Hartree-Fock gives SrGaAlSe₄ (space group No. 125) a shear modulus (VRH average) of 16.79 GPa, an aggregate Young's modulus Y (VRH) of 41.89 GPa, a c$_{11}$ of 37.85 GPa, a c$_{12}$ of 20.50 GPa and a c$_{13}$ of 11.87 GPa.
PET-MAD-S 1.6 (machine-learned potential) gives Sn$_{2}$Si$_{2}$Ge$_{3}$C (space group No. 35) a shear modulus (VRH average) of 41.42 GPa, an aggregate Young's modulus Y (VRH) of 106.1 GPa, a highest zone-center phonon frequency of the computed cell of 574.4 cm-1, a ΔE$_{mix}$ vs. Cmm2 Sn$_{2}$Si$_{5}$C and Cmm2 Sn$_{2}$Ge$_{5}$C of -34.06 meV per atom, a Poisson's ratio from the Hill-averaged bulk and shear moduli of 0.280 and an empirically estimated Vickers hardness of 6.254 GPa.
MACE-MPA-0 (machine-learned potential) predicts that Sc$_{2}$AlN (space group No. 194) has a shear modulus (VRH average) of 72.37 GPa, an aggregate Young's modulus Y (VRH) of 171.6 GPa, a c$_{11}$ of 179.7 GPa, a c$_{12}$ of 42.03 GPa, a c$_{13}$ of 35.01 GPa and a c$_{33}$ of 239.2 GPa.
GGA-PBEsol gives ordered Sc$_{0.2}$Al$_{0.8}$N (space group No. 119) a shear modulus (VRH average) of 81.21 GPa, an aggregate Young's modulus Y (VRH) of 212.8 GPa, a c$_{11}$ of 356.7 GPa, a c$_{12}$ of 50.99 GPa and a c$_{13}$ of 151.7 GPa.
PET-MAD-S 1.6 (machine-learned potential) gives ordered Sr$_{0.5}$Ca$_{0.5}$Mg$_{2}$PAs (space group No. 8) a shear modulus (VRH average) of 41.18 GPa, an aggregate Young's modulus Y (VRH) of 97.63 GPa, a highest zone-center phonon frequency of the computed cell of 337.7 cm-1, a ΔE$_{mix}$ vs. P3m1 CaMg$_{2}$PAs and P3m1 SrMg$_{2}$PAs of 5.721 meV per atom, a Poisson's ratio from the Hill-averaged bulk and shear moduli of 0.185 and an isotropic aggregate V$_{P}$ of 5.853 km s⁻¹.
PET-OMAD-S+D3(BJ) (machine-learned potential) gives ordered MgTe$_{0.5}$Se$_{0.5}$ (space group No. 123) (superlattice period 1 + 1) a shear modulus (VRH average) of 38.77 GPa, an aggregate Young's modulus Y (VRH) of 95.94 GPa, a Poisson's ratio from the Hill-averaged bulk and shear moduli of 0.237, an isotropic aggregate V$_{P}$ of 4.845 km s⁻¹, a polycrystalline transverse sound velocity of 2.843 km s⁻¹ and a Debye temperature (elastic) of 334.4 K.
MACE-MPA-0 (machine-learned potential) gives Hf4O (space group Pm-3m) a shear modulus (VRH average) of 54.47 GPa, an aggregate Young's modulus Y (VRH) of 144.9 GPa, a c$_{11}$ of 182.3 GPa, a c$_{12}$ of 121.5 GPa, a c$_{44}$ of 80.45 GPa and a Poisson's ratio from the Hill-averaged bulk and shear moduli of 0.330.
LDA gives Pb2CdSnSe4 (space group P2/m) a shear modulus (VRH average) of 28.73 GPa, an aggregate Young's modulus Y (VRH) of 74.68 GPa, a Poisson's ratio from the Hill-averaged bulk and shear moduli of 0.300, an isotropic aggregate V$_{P}$ of 3.574 km s⁻¹, a polycrystalline transverse sound velocity of 1.912 km s⁻¹ and a Debye temperature (elastic) of 216.3 K.
r²SCAN gives zinc-blende aluminum nitride a shear modulus (VRH average) of 133.3 GPa, an aggregate Young's modulus Y (VRH) of 330.7 GPa, a c$_{11}$ of 310.2 GPa, a c$_{12}$ of 163.4 GPa, a c$_{44}$ of 198.6 GPa and a highest zone-center phonon frequency of the computed cell of 729.1 cm-1. Experiment gives AlN (P63mc) a shear modulus of 131 GPa and a Young's modulus of 320 GPa (ceramic).
PET-OMat-S (machine-learned potential) predicts that ZrTi$_{2}$Co$_{6}$Sn$_{3}$ (space group No. 71) has a shear modulus (VRH average) of 86.06 GPa, an aggregate Young's modulus Y (VRH) of 216.8 GPa, a highest zone-center phonon frequency of the computed cell of 241.3 cm-1, a ΔE$_{mix}$ vs. Fm$\bar{3}$m ZrCo$_{2}$Sn and Fm$\bar{3}$m TiCo$_{2}$Sn of 9.625 meV per atom, a Poisson's ratio from the Hill-averaged bulk and shear moduli of 0.260 and an isotropic aggregate V$_{P}$ of 5.582 km s⁻¹.
MACE-MPA-0 (machine-learned potential) predicts that BaSr$_{2}$Y (space group No. 123) has a shear modulus (VRH average) of 6.84 GPa, an aggregate Young's modulus Y (VRH) of 18.05 GPa, a c$_{11}$ of 27.25 GPa, a c$_{12}$ of 8.82 GPa, a c$_{13}$ of 15.65 GPa and a c$_{33}$ of 17.33 GPa.
MACE-MPA-0 (machine-learned potential) predicts that Ni$_{3}$S (space group No. 63) (remark: doubtful: it relaxed to a cell whose proportions differ from the given one's by over 8%) has a shear modulus (VRH average) of 42.63 GPa, an aggregate Young's modulus Y (VRH) of 114.1 GPa, a Poisson's ratio from the Hill-averaged bulk and shear moduli of 0.338, an isotropic aggregate V$_{P}$ of 4.951 km s⁻¹, a polycrystalline transverse sound velocity of 2.448 km s⁻¹ and a Debye temperature (elastic) of 355.9 K.
GGA-PBEsol gives ordered K$_{1.5}$Na$_{0.5}$Se (space group No. 115) a shear modulus (VRH average) of 7.55 GPa, an aggregate Young's modulus Y (VRH) of 19.96 GPa, a c$_{11}$ of 29.26 GPa, a c$_{12}$ of 15.56 GPa and a c$_{13}$ of 11.42 GPa.
GGA-PBEsol predicts that ordered In$_{0.5}$Ga$_{0.5}$P$_{0.5}$Sb$_{0.5}$ (space group No. 17) has a shear modulus (VRH average) of 29.97 GPa, an aggregate Young's modulus Y (VRH) of 76.62 GPa, a Poisson's ratio from the Hill-averaged bulk and shear moduli of 0.278, an empirically estimated Vickers hardness of 4.526 GPa, an isotropic aggregate V$_{P}$ of 4.323 km s⁻¹ and a polycrystalline transverse sound velocity of 2.397 km s⁻¹.
PET-OMAD-S (machine-learned potential) predicts that CdSnBi$_{2}$ (space group No. 122) has a shear modulus (VRH average) of 11.13 GPa, an aggregate Young's modulus Y (VRH) of 30.24 GPa, a c$_{11}$ of 44.32 GPa, a c$_{12}$ of 31.80 GPa, a c$_{13}$ of 30.99 GPa and a c$_{33}$ of 45.24 GPa.
GGA-PBEsol predicts that SrZrBi$_{2}$O$_{8}$ (space group No. 12) (remark: doubtful: it relaxed to a cell whose proportions differ from the given one's by over 8%) has a shear modulus (VRH average) of 58.72 GPa, an aggregate Young's modulus Y (VRH) of 153.8 GPa, a Poisson's ratio from the Hill-averaged bulk and shear moduli of 0.310, an isotropic aggregate V$_{P}$ of 5.539 km s⁻¹ and a polycrystalline transverse sound velocity of 2.907 km s⁻¹.
MACE-MPA-0 (machine-learned potential) predicts that Y$_{3}$Ir$_{2}$Zn (space group No. 123) (remark: doubtful: the cell is unstable against strain in DFT) has a shear modulus (VRH average) of 38.92 GPa, an aggregate Young's modulus Y (VRH) of 103.6 GPa, a c$_{11}$ of 149.7 GPa, a c$_{12}$ of 95.28 GPa, a c$_{13}$ of 80.00 GPa and a c$_{33}$ of 122.1 GPa.
PET-MAD-S 1.6+D3(BJ) (machine-learned potential) predicts that ordered La$_{2}$GeBr$_{1.5}$Cl$_{0.5}$ (space group No. 8) has a shear modulus (VRH average) of 17.44 GPa, an aggregate Young's modulus Y (VRH) of 42.72 GPa and a Poisson's ratio from the Hill-averaged bulk and shear moduli of 0.224.
rigid-ion Morse (force field) gives Sr$_{2}$Co$_{3}$O$_{5}$ (space group No. 71) (remark: doubtful: the cell is unstable against strain in DFT) a shear modulus (VRH average) of 51.77 GPa, an aggregate Young's modulus Y (VRH) of 132.6 GPa, a Poisson's ratio from the Hill-averaged bulk and shear moduli of 0.280, an isotropic aggregate V$_{P}$ of 5.560 km s⁻¹, a polycrystalline transverse sound velocity of 3.072 km s⁻¹ and a Debye temperature (elastic) of 432.5 K.
SevenNet-0 (machine-learned potential) predicts that VNi$_{2}$ (space group No. 63) has a shear modulus (VRH average) of 59.50 GPa, an aggregate Young's modulus Y (VRH) of 163.9 GPa, a Poisson's ratio from the Hill-averaged bulk and shear moduli of 0.378, an isotropic aggregate V$_{P}$ of 6.077 km s⁻¹, a polycrystalline transverse sound velocity of 2.695 km s⁻¹ and a Debye temperature (elastic) of 402.7 K.
Stillinger-Weber (force field) predicts that Cd$_{5}$HgS$_{2}$Te$_{4}$ (space group No. 156) has a shear modulus (VRH average) of 22.62 GPa, an aggregate Young's modulus Y (VRH) of 58.54 GPa, a c$_{11}$ of 77.86 GPa, a c$_{12}$ of 32.58 GPa, a c$_{13}$ of 29.98 GPa and a c$_{33}$ of 85.50 GPa.
PET-OMat-S (machine-learned potential) predicts that WRh$_{3}$ (space group No. 221) has a shear modulus (VRH average) of 147.7 GPa, an aggregate Young's modulus Y (VRH) of 376.1 GPa, a c$_{11}$ of 415.7 GPa, a c$_{12}$ of 206.2 GPa, a c$_{44}$ of 186.0 GPa and a Poisson's ratio from the Hill-averaged bulk and shear moduli of 0.273.
PET-OMAD-S (machine-learned potential) gives Nb$_{2}$BAs (space group No. 194) a shear modulus (VRH average) of 112.5 GPa, an aggregate Young's modulus Y (VRH) of 279.6 GPa, a c$_{11}$ of 283.4 GPa, a c$_{12}$ of 99.81 GPa, a c$_{13}$ of 139.1 GPa and a c$_{33}$ of 316.7 GPa.
MACE-MPA-0 (machine-learned potential) gives Ta$_{2}$W$_{3}$V$_{4}$ (space group No. 164) a shear modulus (VRH average) of 63.92 GPa, an aggregate Young's modulus Y (VRH) of 177.3 GPa, a c$_{11}$ of 342.2 GPa, a c$_{12}$ of 214.5 GPa, a c$_{13}$ of 228.9 GPa and a c$_{33}$ of 331.1 GPa.
MACE-MPA-0 (machine-learned potential) gives LaYMn$_{2}$Ru$_{2}$P$_{4}$ (space group No. 21) a shear modulus (VRH average) of 59.91 GPa, an aggregate Young's modulus Y (VRH) of 153.3 GPa, a highest zone-center phonon frequency of the computed cell of 334.1 cm-1, a ΔE$_{mix}$ vs. I$\bar{4}$m2 LaMnRuP$_{2}$ and I$\bar{4}$m2 YMnRuP$_{2}$ of 18.31 meV per atom, a Poisson's ratio from the Hill-averaged bulk and shear moduli of 0.279 and an isotropic aggregate V$_{P}$ of 5.284 km s⁻¹.
PET-OMat-S (machine-learned potential) predicts that Ti$_{6}$NiAs$_{2}$ (space group No. 189) has a shear modulus (VRH average) of 68.46 GPa, an aggregate Young's modulus Y (VRH) of 175.5 GPa, a c$_{11}$ of 229.8 GPa, a c$_{12}$ of 95.64 GPa, a c$_{13}$ of 93.66 GPa and a c$_{33}$ of 188.7 GPa.
r²SCAN gives CaRh$_{3}$SnGe (space group No. 187) a shear modulus (VRH average) of 63.99 GPa, an aggregate Young's modulus Y (VRH) of 165.8 GPa, a c$_{11}$ of 188.5 GPa, a c$_{12}$ of 73.84 GPa, a c$_{13}$ of 114.4 GPa and a c$_{33}$ of 284.9 GPa.
PET-OMAD-S (machine-learned potential) gives Hf$_{2}$TaC$_{2}$ (space group No. 166) a shear modulus (VRH average) of 122.5 GPa, an aggregate Young's modulus Y (VRH) of 303.0 GPa, a c$_{11}$ of 368.4 GPa, a c$_{12}$ of 92.22 GPa, a c$_{13}$ of 110.5 GPa and a c$_{33}$ of 362.9 GPa.
GGA-PBEsol predicts that BeGeSb2 (space group I-42d) has a shear modulus (VRH average) of 36.69 GPa, an aggregate Young's modulus Y (VRH) of 90.85 GPa, a c$_{11}$ of 93.44 GPa, a c$_{12}$ of 41.08 GPa, a c$_{13}$ of 39.13 GPa and a c$_{33}$ of 94.31 GPa.
GGA-PBEsol gives KCaI$_{2}$Br (space group No. 1) a shear modulus (VRH average) of 4.17 GPa, an aggregate Young's modulus Y (VRH) of 11.36 GPa, a highest zone-center phonon frequency of the computed cell of 202.6 cm-1, a ΔE$_{mix}$ vs. R$\bar{3}$ KCaBr$_{3}$ and R$\bar{3}$ KCaI$_{3}$ of 5.880 meV per atom, a Poisson's ratio from the Hill-averaged bulk and shear moduli of 0.364 and an isotropic aggregate V$_{P}$ of 2.405 km s⁻¹.
PET-OMat-S (machine-learned potential) gives Ru$_{2}$AgGa$_{4}$ (space group No. 139) a shear modulus (VRH average) of 39.11 GPa, an aggregate Young's modulus Y (VRH) of 106.3 GPa, a c$_{11}$ of 146.5 GPa, a c$_{12}$ of 129.8 GPa, a c$_{13}$ of 86.55 GPa and a c$_{33}$ of 231.5 GPa.
SG4 predicts that Cd2Si2PSb2As (space group C2) has a shear modulus (VRH average) of 26.18 GPa, an aggregate Young's modulus Y (VRH) of 68.71 GPa, a highest zone-center phonon frequency of the computed cell of 435.3 cm-1, a ΔE$_{mix}$ vs. C2 Cd$_{2}$Si$_{2}$PAs$_{3}$ and C2 Cd$_{2}$Si$_{2}$PSb$_{3}$ of 22.77 meV per atom, a Poisson's ratio from the Hill-averaged bulk and shear moduli of 0.312 and an isotropic aggregate V$_{P}$ of 4.340 km s⁻¹.